* tetragonal AlPd₆W in P4/mmm, tetragonal: DFT-r2SCAN interband ε2 (0.5 eV) 37, interband ε2 (0.75 eV) 33, interband ε2 (1 eV) 42, interband ε2 (1.25 eV) 47, interband ε2 (1.5 eV) 36, interband ε2 (2 eV) 38
* Y3Au4Zn7 in C2/m: DFT-r2SCAN interband ε2 (0.5 eV) 103, interband ε2 (0.75 eV) 61, interband ε2 (1 eV) 43, interband ε2 (1.25 eV) 34, interband ε2 (1.5 eV) 29, interband ε2 (2 eV) 16
* Pd2CuAs in Fm-3m: DFT-r2SCAN interband ε2 (0.5 eV) 49, interband ε2 (0.75 eV) 34, interband ε2 (1 eV) 28, interband ε2 (1.25 eV) 14, interband ε2 (1.5 eV) 8.7, interband ε2 (2 eV) 13
* hexagonal Zn₄AuMn in P6/mmm, hexagonal: DFT-r2SCAN interband ε2 (3 eV) 13, interband ε2 (5 eV) 6.0